PET-OMAD-S (machine-learned potential) run on aluminum selenide in P61, no. 169 finished: enthalpy of formation = -0.8 eV per atom [measured: Al2Se3 (monoclinic, Cc): formation enthalpy -566.9 kJ/mol (298.15 K)]